Si(100)-(2×1), with one NH2 and one H on each dimer, and every NH2 on the same side of the row, reaction [C4H9S]* + Hf(NMe2)4 → NMe2* + [C4H9S]Hf(NMe2)3 (Hf(NMe2)4 = tetrakis(dimethylamido)hafnium) at a full inhibitor layer of butanethiol (bound by BuSH + NH2* → C4H9S* + NH3; 3.4 per nm²), 1.18 nm² cell
functional: r2SCAN+rVV10
length of the reacting Hf–S bond in the transition-state structure: 2.62 Å
length of the reacting N–Si bond in the transition-state structure: 1.88 Å
length of the reacting Hf–N bond in the transition-state structure: 2.86 Å
length of the reacting S–Si bond in the transition-state structure: 2.97 Å

bare a-HfO2, reaction Ru(EtCp)2 → Ru(EtCp)* + EtCp* (Ru(EtCp)2 = bis(ethylcyclopentadienyl)ruthenium), 1.19 nm² surface unit cell, gas-phase pressure of 10 Pa
functional: transition-state theory on r2SCAN+rVV10
remark: this method missed its lab check on sticking probabilities; a lower path may exist; one patch of a glass that a learned potential made
log10 kr (reverse reaction, kr in s⁻¹) at 250 °C: -4.0

OH-terminated amorphous SiO2 (4.1 OH nm⁻²), reaction O-[C3H9Si]* + Ni(dmap)2 → O-Ni(dmap)* + [C3H9Si]dmap (Ni(dmap)2 = bis(1-dimethylamino-2-propoxo)nickel) at a full inhibitor layer of (dimethylamino)trimethylsilane (bound by SiMe3(NMe2) + H* → SiC3H9* + C2H7N; 2.8 per nm²), less one molecule per cell,, 1.45 nm² surface unit cell, gas-phase pressure of 10 Pa
functional: transition-state theory on optB88-vdW//r2SCAN+rVV10
remark: not checked against measurements; its electronic state is in doubt; one patch of a glass that a learned potential made; the slab has a lower form; with estimated vibrations
log10 of net reaction events per site per second at 150 °C, disregarding competing reactions: -26.2
log10 of net reaction events per site per second at 250 °C, disregarding competing reactions: -22.2
log10 of net reaction events per site per second at 350 °C, disregarding competing reactions: -19.5

clean ruthenium (0001) surface, reaction Ru(tmm)(CO)3 → Ru(tmm)(CO)2* + CO* (Ru(tmm)(CO)3 = tricarbonyl(trimethylenemethane)ruthenium) at a full inhibitor layer of pinacolborane (bound by HBpin → BC6H12O2* + ½ H2; 2.5 per nm²), less one molecule per cell,, 1.57 nm² surface unit cell, gas-phase pressure of 10 Pa
functional: transition-state theory on optB88-vdW//r2SCAN+rVV10
remark: not checked against measurements; from a constrained structure, not a true saddle; with estimated vibrations
log10 kr (reverse reaction, kr in s⁻¹) at 250 °C: 11.2
lg(rf / s⁻¹) per site, reverse reaction excluded, T = 250 °C: 4.2

a-Si3N4 with 4.3 F/nm² and 4.3 NH/nm², (1-ethyl-1,4-cyclohexadiene)(ethylbenzene)ruthenium adsorbed, A = 1.16 nm² per cell
functional: transition-state theory on r2SCAN+rVV10
remark: not checked against measurements; crowded by its periodic images; one patch of a glass that a learned potential made; the slab has a lower form
Arrhenius E_des for intact molecular desorption at 250 °C: 0.85 eV
lg(A/s⁻¹) for desorption of the undissociated molecule, T = 250 °C: 18.3
log10(k_des/s⁻¹) for molecular desorption at 150 °C: 8.1
log10(k_des/s⁻¹) for molecular desorption at 250 °C: 10.1
log10(k_des/s⁻¹) for molecular desorption at 350 °C: 11.4
log10(k_des/s⁻¹) for molecular desorption at 450 °C: 12.3

bare TiN(100) surface, reaction C4H7O* + H2 → butanal + H* at a full inhibitor layer of butanal (bound by butanal → C4H7O* + ½ H2; 5.6 per nm²), A = 1.78 nm² per cell
functional: optB88-vdW//r2SCAN+rVV10
remark: r2SCAN+rVV10 missed its lab check on layers' densities and losses
activation barrier from the adsorbed state: 0.84 eV
ETS relative to the separated reactants: 0.76 eV
reaction energy before product desorption, relative to the separated reactants: 0.53 eV
overall reaction energy, separated reactants to separated products: 1.75 eV
energy of desorption of the volatile product: 1.22 eV

OH-terminated a-MoO3 (4.1 OH/nm²) as a model for molybdenum native oxide, reaction [C6H6N]* + Ru(tmm)(CO)3 → [C6H6N]Ru(tmm)(CO)2* + CO (Ru(tmm)(CO)3 = tricarbonyl(trimethylenemethane)ruthenium) at a full inhibitor layer of aniline (bound by aniline + OH* → C6H6N* + H2O; 2.7 per nm²), less one molecule per cell,, 1.46 nm² surface unit cell, gas-phase pressure of 10 Pa
functional: transition-state theory on r2SCAN+rVV10
remark: not checked against measurements; a structure isn't fully relaxed; from a constrained structure, not a true saddle; one patch of a glass that a learned potential made; with estimated vibrations
log10 of net reaction events per site per second at 150 °C, disregarding competing reactions: -14.9
log10 of net reaction events per site per second at 250 °C, disregarding competing reactions: -12.2
log10 of net reaction events per site per second at 350 °C, disregarding competing reactions: -10.3

Si0.5Ge0.5(100)-(2×1) slab with one H adsorbed on each atom of the surface dimers, reaction Si-H* + HfCp(NMe2)3 → Si-NMe2* + HfH(C5H5)(NMe2)2 (HfCp(NMe2)3 = (cyclopentadienyl)tris(dimethylamido)hafnium), 1.22 nm² surface unit cell, gas-phase pressure of 10 Pa
functional: transition-state theory on optB88-vdW//r2SCAN+rVV10
remark: r2SCAN+rVV10 missed its lab check on sticking probabilities; one random arrangement of the alloy; with estimated vibrations
log10 of net reaction events per site per second at 150 °C, disregarding competing reactions: -4.4
log10 of net reaction events per site per second at 250 °C, disregarding competing reactions: -4.0
log10 of net reaction events per site per second at 350 °C, disregarding competing reactions: -3.8
log10 of net reaction events per site per second at 450 °C, disregarding competing reactions: -3.6

amorphous Ta2O5 with 4.7 OH per nm², carrying the product of O-H* + MoO2Br2 → O-MoO2Br* + HBr, reaction MoO2Br* + H2 → MoHOBr(OH)*, 1.27 nm² surface unit cell, gas-phase pressure of 10 Pa
functional: transition-state theory on r2SCAN+rVV10
remark: not checked against measurements; one patch of a glass that a learned potential made; the precursor's own reaction is doubtful; the product can fall back, so it assumes a further step that takes 1 s; the reference surface relaxed to a lower form; the slab has a lower form; with estimated vibrations
log10 of net reaction events per site per second at 150 °C, disregarding competing reactions: -18.2
log10 of net reaction events per site per second at 250 °C, disregarding competing reactions: -17.0
log10 of net reaction events per site per second at 350 °C, disregarding competing reactions: -16.1
log10 of net reaction events per site per second at 450 °C, disregarding competing reactions: -15.5

clean copper (111) surface, HfCl4 adsorbed on a full inhibitor layer of octylphosphonic acid (bound by OctPO3H2 → PC8H18O3* + ½ H2; 5.4 per nm²), less one molecule per cell,, A = 1.48 nm² per cell
functional: optB88-vdW//r2SCAN+rVV10
remark: not checked against measurements; the reference layer relaxed to a lower form
molecular adsorption energy (negative if bound): -0.46 eV

uncovered cubic TaN(100) in a distorted form, reaction C2H3O2* → CH3* + CO2 at a full inhibitor layer of acetic acid (bound by AcOH → C2H3O2* + ½ H2; 5.2 per nm²), A = 1.54 nm² per cell
functional: RPBE//r2SCAN+rVV10
remark: r2SCAN+rVV10 missed its lab check on layers' densities and losses; a structure isn't fully relaxed; the ideal slab's distortion is peculiar to this cell
ΔE_rxn to the separated products: 1.86 eV
energy of desorption of the volatile product: -0.24 eV

amorphous Al2O3 with 7.2 OH per nm², reaction O-H* + ZnEt2 → O-ZnEt* + C2H6 (ZnEt2 = diethylzinc) at a full inhibitor layer of aniline (bound by aniline + OH* → C6H6N* + H2O; 4.5 per nm²), less one molecule per cell,, 1.11 nm² cell
functional: rev-vdW-DF2//r2SCAN+rVV10
remark: not checked against measurements; one patch of a glass that a learned potential made; the slab has a lower form
ETS relative to the separated reactants: 0.52 eV
ETS(inhibited) − ETS(uninhibited), each at its best site: 0.94 eV
reaction energy before product desorption, relative to the separated reactants: -1.05 eV
overall reaction energy, separated reactants to separated products: -1.34 eV